Relaxed structures from a DFT study of the reaction O-InEt2* + H2O → O-InEt(OH)* + C2H6 (co-reactant's ligand exchange; following O-H* + InEt3 → O-InEt2* + C2H6; the grafted In is bonded to two O of the surface) on amorphous InGaZnO4 with 6.9 OH per nm²

They can include metastable forms, forms that only their symmetry keeps from distorting, and reference structures, such as a clean host or a free molecule. Many lattices were held, and may come from another functional. Learned potentials proposed many of the starting structures, and made any amorphous part.

A slab (4 C, 12 Ga, 25 H, 13 In, 56 O and 12 Zn atoms), relaxed in r2SCAN+rVV10 with the first 49 atoms held:
122
Lattice="10.829 0 0 0.3179 10.7511 0 0 0 30" pbc="T T F"
H 6.159 1.301 6.038
H 9.985 6.903 6
O 6.706 1.677 6.732
H 1.831 8.44 6.737
O 10.09 6.826 6.95
O 8.868 9.608 7.05
H 6.772 5.285 7.134
O 2.513 8.651 7.381
H 3.297 10.146 7.561
Zn 3.717 7.121 7.902
Zn 6.086 3.032 8.03
O 6.423 4.947 7.963
O 2.601 5.678 8.016
In 7.698 0.346 8.124
Zn 0.766 6.134 8.088
Ga 9.493 8.29 8.071
O 3.888 10.652 8.162
O 5.386 7.717 8.442
O 4.489 2.702 9.114
O 0.259 7.92 9.051
O 1.716 3.176 9.243
Zn 1.709 9.127 9.236
Ga 4.83 9.322 9.173
O 7.258 2.042 9.269
In 2.622 1.39 9.402
H 9.552 5.044 9.396
O 10.501 5.272 9.447
O 6.345 10.305 9.376
O 8.415 7.617 9.45
In 3.377 4.463 9.578
In 6.727 6.307 9.645
O 9.246 10.389 9.787
O 0.994 0.127 9.881
O 3.435 8.629 10.243
In 5.629 1.426 10.6
O 8.09 4.944 10.619
O 4.987 5.459 10.582
Ga 10.218 0.599 10.681
O 9.913 2.411 10.734
Zn 8.079 2.971 10.749
In 10.23 7.105 10.838
In 7.68 9.351 10.783
In 0.573 3.853 10.89
O 3.678 0.929 11.12
O 2.184 5.177 11.183
Zn 4.381 7.154 11.381
O 6.287 7.765 11.385
O 6.467 2.804 11.964
Zn 2.419 8.977 11.968
O 0.568 8.505 11.885
O 6.571 0.063 11.983
O 1.534 2.31 12.093
O 10.395 5.542 12.215
Zn 5.662 4.568 12.296
Ga 8.671 4.978 12.443
O 8.768 8.324 12.445
O 9.956 0.35 12.531
Ga 2.897 1.193 12.876
O 3.309 7.314 12.922
Ga 7.119 7.553 13.093
Ga 10.283 9.342 13.095
O 8.904 3.29 13.196
O 7.168 5.717 13.234
In 2.277 5.441 13.27
O 3.032 10.106 13.345
In 10.779 2.178 13.465
In 6.549 1.269 13.597
O 4.262 4.621 13.678
O 4.46 1.645 13.882
Zn 4.087 8.62 14.176
O 6 8.458 14.256
O 0.965 4.06 14.397
O 1.667 1.38 14.511
Ga 4.708 3.229 14.801
O 1.189 6.635 14.795
O 10.822 9.64 14.844
O 6.594 2.943 15.031
Ga 8.395 3.342 15
O 7.459 0.045 15.053
Zn 1.894 10.332 15.225
H 4.76 5.799 15.31
H 1.773 7.269 15.272
O 8.441 7.9 15.394
O 9.741 2.122 15.455
O 9.104 4.957 15.517
Ga 7.099 9.178 15.573
Ga 0.207 5.257 15.675
O 2.857 8.671 15.732
Zn 9.252 0.325 15.776
In 1.522 2.602 16.179
Zn 10.302 8.411 16.225
O 3.631 3.181 16.326
O 4.625 5.729 16.27
Ga 8.462 6.393 16.472
H 3.249 8.615 16.611
H 3.725 4.092 16.675
H 5.502 5.885 16.694
O 1.4 0.667 17.044
O 10.271 6.677 17.044
O 0.865 4.295 17.14
O 6.434 9.037 17.269
O 9.904 9.998 17.377
O 7.007 6.248 17.53
H 0.653 0.435 17.613
H 6.026 9.838 17.61
H 2.491 6.912 17.732
H 6.723 7.159 17.739
H 8.996 3.511 18.02
H 9.168 9.896 17.99
In 0.448 5.641 18.78
C 2.291 6.774 18.801
H 3.656 5.086 19.027
H 10.017 2.644 19.148
C 9.21 3.381 19.086
H 2.112 7.762 19.237
H 4.401 6.644 19.342
H 8.32 2.94 19.55
C 3.473 6.072 19.464
H 8.759 5.414 19.699
C 9.588 4.701 19.756
H 3.317 5.93 20.538
H 9.812 4.556 20.816

A slab (4 C, 12 Ga, 25 H, 13 In, 56 O and 12 Zn atoms), relaxed in r2SCAN+rVV10 with the first 49 atoms held:
122
Lattice="10.829 0 0 0.3179 10.7511 0 0 0 30" pbc="T T F"
H 6.159 1.301 6.038
H 9.985 6.903 6
O 6.706 1.677 6.732
H 1.831 8.44 6.737
O 10.09 6.826 6.95
O 8.868 9.608 7.05
H 6.772 5.285 7.134
O 2.513 8.651 7.381
H 3.297 10.146 7.561
Zn 3.717 7.121 7.902
Zn 6.086 3.032 8.03
O 6.423 4.947 7.963
O 2.601 5.678 8.016
In 7.698 0.346 8.124
Zn 0.766 6.134 8.088
Ga 9.493 8.29 8.071
O 3.888 10.652 8.162
O 5.386 7.717 8.442
O 4.489 2.702 9.114
O 0.259 7.92 9.051
O 1.716 3.176 9.243
Zn 1.709 9.127 9.236
Ga 4.83 9.322 9.173
O 7.258 2.042 9.269
In 2.622 1.39 9.402
H 9.552 5.044 9.396
O 10.501 5.272 9.447
O 6.345 10.305 9.376
O 8.415 7.617 9.45
In 3.377 4.463 9.578
In 6.727 6.307 9.645
O 9.246 10.389 9.787
O 0.994 0.127 9.881
O 3.435 8.629 10.243
In 5.629 1.426 10.6
O 8.09 4.944 10.619
O 4.987 5.459 10.582
Ga 10.218 0.599 10.681
O 9.913 2.411 10.734
Zn 8.079 2.971 10.749
In 10.23 7.105 10.838
In 7.68 9.351 10.783
In 0.573 3.853 10.89
O 3.678 0.929 11.12
O 2.184 5.177 11.183
Zn 4.381 7.154 11.381
O 6.287 7.765 11.385
O 6.467 2.804 11.964
Zn 2.419 8.977 11.968
O 0.564 8.51 11.886
O 6.586 0.071 11.977
O 1.531 2.312 12.103
O 10.397 5.539 12.213
Zn 5.655 4.567 12.317
Ga 8.67 4.981 12.442
O 9.955 0.346 12.534
O 8.765 8.315 12.464
Ga 2.901 1.2 12.87
O 3.304 7.325 12.915
Ga 7.103 7.551 13.086
Ga 10.279 9.338 13.102
O 8.902 3.293 13.199
O 7.166 5.717 13.224
In 2.289 5.452 13.272
O 3.026 10.113 13.344
In 10.763 2.18 13.461
In 6.556 1.261 13.603
O 4.241 4.605 13.696
O 4.467 1.647 13.865
O 6.007 8.49 14.217
Zn 4.098 8.616 14.172
O 0.979 4.074 14.406
O 1.636 1.372 14.521
Ga 4.725 3.235 14.798
O 1.191 6.652 14.785
O 10.815 9.626 14.857
O 6.604 2.938 15.031
Ga 8.399 3.369 15.008
O 7.452 0.032 15.067
Zn 1.902 10.312 15.167
H 1.756 7.291 15.273
O 9.74 2.135 15.459
O 9.107 5 15.482
O 8.378 7.952 15.583
Ga 7.002 9.203 15.625
Ga 0.194 5.292 15.67
O 2.879 8.688 15.742
Zn 9.236 0.33 15.761
In 1.543 2.663 16.133
Zn 10.261 8.438 16.282
O 3.701 3.079 16.354
Ga 8.439 6.373 16.541
H 3.342 8.693 16.589
H 4.051 2.333 16.892
O 1.536 0.725 17.113
O 0.86 4.316 17.128
H 3.122 6.214 17.071
O 10.279 6.679 17.055
O 6.028 9.119 17.149
H 5.555 9.943 17.35
O 10.043 10.088 17.394
H 0.746 0.456 17.608
O 7.093 5.975 17.646
H 3.085 0.602 17.688
H 6.523 6.75 17.747
O 4.073 0.728 17.793
H 9.017 3.462 17.996
C 3.389 6.373 18.12
H 4.228 7.081 18.141
H 9.386 10.051 18.097
H 3.767 5.414 18.485
H 1.884 7.872 18.608
H 4.223 0.86 18.734
In 0.442 5.63 18.782
C 2.209 6.879 18.948
H 10.093 2.593 19.069
C 9.263 3.306 19.051
H 8.397 2.822 19.52
H 8.765 5.305 19.721
C 9.616 4.617 19.751
H 2.486 6.989 20
H 9.857 4.45 20.805

A slab (4 C, 12 Ga, 25 H, 13 In, 56 O and 12 Zn atoms), relaxed in r2SCAN+rVV10 with the first 49 atoms held:
122
Lattice="10.829 0 0 0.3179 10.7511 0 0 0 30" pbc="T T F"
H 6.159 1.301 6.038
H 9.985 6.903 6
O 6.706 1.677 6.732
H 1.832 8.44 6.737
O 10.09 6.826 6.95
O 8.868 9.608 7.05
H 6.772 5.285 7.134
O 2.513 8.651 7.381
H 3.297 10.146 7.561
Zn 3.717 7.121 7.902
Zn 6.086 3.032 8.03
O 6.423 4.947 7.963
O 2.601 5.678 8.016
In 7.698 0.346 8.124
Zn 0.766 6.134 8.088
Ga 9.493 8.29 8.071
O 3.888 10.652 8.162
O 5.386 7.717 8.442
O 4.489 2.702 9.114
O 0.259 7.92 9.051
O 1.716 3.176 9.243
Zn 1.709 9.127 9.236
Ga 4.83 9.322 9.173
O 7.258 2.042 9.269
In 2.622 1.39 9.402
H 9.552 5.044 9.396
O 10.501 5.272 9.447
O 8.415 7.617 9.45
O 6.345 10.305 9.376
In 3.377 4.463 9.578
In 6.727 6.307 9.645
O 9.246 10.39 9.787
O 0.994 0.127 9.881
O 3.435 8.628 10.243
In 5.629 1.426 10.6
O 8.09 4.944 10.619
O 4.987 5.459 10.582
Ga 10.218 0.599 10.681
O 9.913 2.411 10.734
Zn 8.079 2.971 10.749
In 10.23 7.105 10.838
In 7.68 9.351 10.783
In 0.573 3.853 10.89
O 3.678 0.929 11.12
O 2.184 5.177 11.183
Zn 4.381 7.154 11.381
O 6.286 7.765 11.385
O 6.467 2.804 11.964
Zn 2.419 8.978 11.968
O 0.569 8.505 11.883
O 6.56 0.058 11.998
O 1.545 2.317 12.086
O 10.39 5.544 12.216
Zn 5.633 4.538 12.286
Ga 8.667 4.968 12.443
O 9.948 0.342 12.529
O 8.763 8.313 12.45
Ga 2.922 1.226 12.897
O 3.302 7.316 12.918
Ga 7.116 7.528 13.077
Ga 10.278 9.334 13.089
O 8.916 3.287 13.202
O 7.163 5.697 13.238
In 2.282 5.423 13.266
O 3.072 10.112 13.335
In 10.779 2.173 13.441
In 6.492 1.265 13.621
O 4.222 4.584 13.626
O 4.447 1.728 13.935
Zn 4.102 8.622 14.154
O 6.004 8.377 14.284
O 0.962 4.04 14.397
O 1.636 1.342 14.485
O 1.218 6.61 14.819
O 10.821 9.611 14.837
Ga 4.75 3.344 14.903
Ga 8.419 3.323 15.008
O 7.432 0.007 15.066
O 6.632 2.9 15.052
Zn 1.905 10.293 15.187
H 5.14 5.815 15.281
H 1.801 7.244 15.295
O 9.765 2.096 15.461
O 9.131 4.936 15.544
O 8.458 7.886 15.459
Ga 7.089 9.139 15.591
Zn 9.239 0.295 15.738
Ga 0.234 5.228 15.685
O 2.891 8.646 15.737
O 5.118 5.219 16.045
In 1.457 2.528 16.17
Zn 10.33 8.396 16.241
O 3.572 3.049 16.357
Ga 8.51 6.371 16.51
H 3.303 8.697 16.607
H 5.862 5.496 16.654
H 3.607 3.863 16.879
O 1.38 0.59 17.03
O 0.884 4.252 17.148
O 10.314 6.661 17.074
O 6.315 8.941 17.239
O 9.939 10.002 17.368
H 0.599 0.329 17.539
O 7.058 6.164 17.574
H 6.015 9.762 17.64
H 2.523 6.869 17.735
H 6.696 7.056 17.739
H 8.901 3.628 18.008
H 9.239 9.914 18.023
In 0.482 5.596 18.79
C 2.362 6.67 18.802
H 3.632 4.893 18.919
H 9.909 2.656 19.06
C 9.14 3.435 19.059
H 4.491 6.397 19.218
H 2.248 7.638 19.298
C 3.536 5.883 19.379
H 8.24 3.019 19.527
C 9.606 4.7 19.778
H 8.814 5.456 19.781
H 3.43 5.722 20.455
H 9.853 4.492 20.823

A slab (4 C, 12 Ga, 23 H, 13 In, 55 O and 12 Zn atoms), relaxed in r2SCAN+rVV10 with the first 49 atoms held:
119
Lattice="10.829 0 0 0.3179 10.7511 0 0 0 30" pbc="T T F"
H 6.159 1.301 6.038
H 9.985 6.903 6
O 6.706 1.677 6.732
H 1.832 8.44 6.737
O 10.09 6.826 6.95
O 8.868 9.608 7.05
H 6.772 5.285 7.134
O 2.513 8.651 7.381
H 3.297 10.146 7.561
Zn 3.717 7.121 7.902
Zn 6.086 3.032 8.03
O 6.423 4.947 7.963
O 2.601 5.678 8.016
In 7.698 0.346 8.124
Zn 0.766 6.134 8.088
Ga 9.493 8.29 8.071
O 3.888 10.652 8.162
O 5.386 7.717 8.442
O 4.489 2.702 9.114
O 0.259 7.92 9.051
O 1.716 3.176 9.243
Zn 1.709 9.127 9.236
Ga 4.83 9.322 9.173
O 7.258 2.042 9.269
In 2.622 1.39 9.402
H 9.552 5.044 9.396
O 10.501 5.272 9.447
O 8.415 7.617 9.45
O 6.345 10.305 9.376
In 3.377 4.463 9.578
In 6.727 6.307 9.645
O 9.246 10.39 9.787
O 0.994 0.127 9.881
O 3.435 8.628 10.243
In 5.629 1.426 10.6
O 8.09 4.944 10.619
O 4.987 5.459 10.582
Ga 10.218 0.599 10.681
O 9.913 2.411 10.734
Zn 8.079 2.971 10.749
In 10.23 7.105 10.838
In 7.68 9.351 10.783
In 0.573 3.853 10.89
O 3.678 0.929 11.12
O 2.184 5.177 11.183
Zn 4.381 7.154 11.381
O 6.286 7.765 11.385
O 6.467 2.804 11.964
Zn 2.419 8.978 11.968
O 0.565 8.508 11.885
O 6.579 0.068 11.986
O 1.533 2.31 12.091
O 10.398 5.542 12.214
Zn 5.664 4.573 12.301
Ga 8.674 4.978 12.441
O 9.953 0.347 12.533
O 8.765 8.319 12.46
Ga 2.895 1.195 12.876
O 3.3 7.323 12.912
Ga 7.108 7.546 13.085
Ga 10.283 9.339 13.1
O 8.904 3.289 13.194
O 7.173 5.713 13.229
In 2.289 5.445 13.27
O 3.026 10.11 13.345
In 10.772 2.18 13.456
In 6.542 1.261 13.609
O 4.254 4.62 13.671
O 4.453 1.651 13.896
O 6 8.475 14.219
Zn 4.088 8.619 14.17
O 0.962 4.065 14.397
O 1.656 1.377 14.505
Ga 4.72 3.25 14.783
O 1.217 6.638 14.805
O 10.81 9.628 14.856
O 6.599 2.947 15.027
Ga 8.399 3.358 15
O 7.429 0.041 15.098
Zn 1.898 10.327 15.223
H 1.781 7.282 15.289
O 9.741 2.127 15.458
O 9.116 4.975 15.501
O 8.396 7.924 15.517
Ga 7.024 9.179 15.596
Ga 0.207 5.274 15.671
Zn 9.239 0.323 15.764
O 2.889 8.681 15.752
In 1.492 2.603 16.162
O 3.64 3.202 16.315
Zn 10.27 8.421 16.26
Ga 8.443 6.368 16.52
H 3.365 8.731 16.59
H 3.676 4.016 16.837
O 1.419 0.676 17.047
O 10.28 6.669 17.047
O 0.91 4.318 17.131
H 3.179 6.132 17.08
O 6.057 9.023 17.138
O 9.969 10.043 17.39
H 0.646 0.429 17.576
O 7.068 6.049 17.618
H 5.956 9.851 17.617
H 6.568 6.873 17.719
H 8.938 3.581 17.996
C 3.43 6.327 18.13
H 4.276 7.026 18.128
H 9.306 9.991 18.085
H 1.927 7.854 18.49
H 3.797 5.394 18.572
In 0.458 5.643 18.775
C 2.234 6.884 18.901
H 10.033 2.643 18.992
C 9.223 3.378 19.033
H 8.362 2.903 19.517
C 9.639 4.651 19.765
H 8.811 5.367 19.785
H 2.496 7.06 19.948
H 9.907 4.44 20.804
